[DFT-r2SCAN] Ba₂Au₄Ge₅ (Fmmm): 5p-projected electron count per Ba site in the occupied bands = 6.0, Ba 5p-band center vs. E_F (occupied states) = -13.79 eV, 5d-projected electron count per Au site in the occupied bands = 9.6, Au 5d-band center vs. E_F (occupied states) = -5.05 eV, 4s-projected electron count per Ge site in the occupied bands = 1.7, Ge 4s-band center vs. E_F (occupied states) = -8.17 eV
[DFT-r2SCAN] MnCu₇ (Fm3̄m): 3d-projected electron count per Mn site in the occupied bands = 5.6, Mn 3d-band center vs. E_F (occupied states) = -3.43 eV, 3d-projected electron count per Cu site in the occupied bands = 9.8, Cu 3d-band center vs. E_F (occupied states) = -3.11 eV
[DFT-r2SCAN] LaTi₂Rh₂ (I4/mmm): 5d-projected electron count per La site in the occupied bands = 2.2, La 5d-band center vs. E_F (occupied states) = -2.09 eV, 4f-projected electron count per La site in the occupied bands = 0.2, La 4f-band center vs. E_F (occupied states) = -1.78 eV, 3d-projected electron count per Ti site in the occupied bands = 2.8, Ti 3d-band center vs. E_F (occupied states) = -1.99 eV
[r2SCAN+rVV10] C₇H₆N₂O₃ (P2₁/c): 2p-projected electron count per N site in the occupied bands = 2.5, occupied N 2p band center relative to the valence band maximum = -6.00 eV
[r2SCAN+U] BaYFeO4 (Pnma): 2p-projected electron count per O site in the occupied bands = 5.1, occupied O 2p band center relative to the valence band maximum = -2.17 eV
[DFT-r2SCAN] LaIr2Sn2 (I4/mmm): 5s-projected electron count per Sn site in the occupied bands = 1.3, Sn 5s-band center vs. E_F (occupied states) = -8.15 eV, 5p-projected electron count per Sn site in the occupied bands = 2.6, Sn 5p-band center vs. E_F (occupied states) = -3.68 eV
[DFT-r2SCAN] MgAg₆Zn₂ (C2/c): 4d-projected electron count per Ag site in the occupied bands = 9.9, Ag 4d-band center vs. E_F (occupied states) = -5.17 eV, 3d-projected electron count per Zn site in the occupied bands = 10, Zn 3d-band center vs. E_F (occupied states) = -7.72 eV
[DFT-r2SCAN] La₄Cu₃O₄Se₄ (I4̄2m): 5d-projected electron count per La site in the occupied bands = 1.3, La 5d-band center vs. E_F (occupied states) = -3.50 eV, 4f-projected electron count per La site in the occupied bands = 0.2, La 4f-band center vs. E_F (occupied states) = -2.58 eV, 3d-projected electron count per Cu site in the occupied bands = 9.7, Cu 3d-band center vs. E_F (occupied states) = -2.05 eV
[r2SCAN+U] Fr₂RbCoF₆ (Immm): 4p-projected electron count per Rb site in the occupied bands = 6.0, occupied Rb 4p band center relative to the valence band maximum = -7.90 eV, 3d-projected electron count per Co site in the occupied bands = 6.6, occupied Co 3d band center relative to the valence band maximum = -4.24 eV, 2p-projected electron count per F site in the occupied bands = 5.7, occupied F 2p band center relative to the valence band maximum = -1.82 eV
[DFT-r2SCAN] YAuSn (P6₃mc): 5p-projected electron count per Sn site in the occupied bands = 3.2, Sn 5p-band center vs. E_F (occupied states) = -3.31 eV
[DFT-r2SCAN] Ca₂AlSbO₆ (P2₁/c): 2p-projected electron count per O site in the occupied bands = 5.2, occupied O 2p band center relative to the valence band maximum = -1.98 eV
[DFT-r2SCAN] Nb2Ni2Zn (P4/mbm): 4d-projected electron count per Nb site in the occupied bands = 4.5, Nb 4d-band center vs. E_F (occupied states) = -2.66 eV, 3d-projected electron count per Ni site in the occupied bands = 8.7, Ni 3d-band center vs. E_F (occupied states) = -2.77 eV, 3d-projected electron count per Zn site in the occupied bands = 9.9, Zn 3d-band center vs. E_F (occupied states) = -7.21 eV
[DFT-r2SCAN] Bi4Ti3O12 (Aea2): 2p-projected electron count per O site in the occupied bands = 4.9, occupied O 2p band center relative to the valence band maximum = -2.50 eV
[r2SCAN+U] FeInO3 (Pnma): 2p-projected electron count per O site in the occupied bands = 5.0, occupied O 2p band center relative to the valence band maximum = -2.76 eV
[DFT-r2SCAN] Ni₄SnAs₃ (Imm2): 4s-projected electron count per As site in the occupied bands = 1.7, As 4s-band center vs. E_F (occupied states) = -11.78 eV, 4p-projected electron count per As site in the occupied bands = 3.7, As 4p-band center vs. E_F (occupied states) = -4.34 eV
[DFT-r2SCAN] Hf₆N (P3̄1c): 5d-projected electron count per Hf site in the occupied bands = 2.9, Hf 5d-band center vs. E_F (occupied states) = -1.67 eV, 2p-projected electron count per N site in the occupied bands = 4.1, N 2p-band center vs. E_F (occupied states) = -5.07 eV